First-principles data

HSE06 ΔSCF on r2SCAN+rVV10 geometries gives a surface Hf atom (bonded to 6 O, and to F of the adsorbate; 1.9 Å below the adsorbate-free surface's top heavy atom) beside intact adsorbed hexafluoroacetylacetone (enol) on hydroxyl-covered monoclinic HfO₂(1̄11) with OH densities of 2.3 nm⁻² (terminal) and 2.3 nm⁻² (bridging) (coverage 0.76 × 10¹⁴ cm⁻²) (remark: its lab check passed, but had no case like this; its calibration, in a metal, may not carry over; at best metastable, as a reacted form is lower; a bond of the surface opens; less sure for a transition metal in a compound) a Hf 4f7/2 core ionization energy (relative to the vacuum level of the surface with no adsorbate, calibrated using one experimental peak) of 21.55 eV.
HSE06 ΔSCF on r2SCAN+rVV10 geometries gives a Hf atom (in C7H12HfNS; bonded to N, 5 C and S, and to O of the surface) of the adsorbed product of the step O-Hf(C5H5)(NMe2)2* + H2S → O-Hf(C5H5)(NMe2)(SH)* + HNMe2 (earlier: HfCp(NMe2)3 binds at O-H and loses NMe2 as HNMe2) on α-cristobalite SiO₂(101) surface with 4.9 single silanol groups per nm² (coverage 0.61 × 10¹⁴ cm⁻²) (remark: its lab check passed, but had no case like this; its calibration, in a metal, may not carry over; the product may have lower forms; less sure for a transition metal in a compound) a Hf 4f7/2 core ionization energy (relative to the vacuum level of the surface with no adsorbate, calibrated using one experimental peak) of 21.62 eV.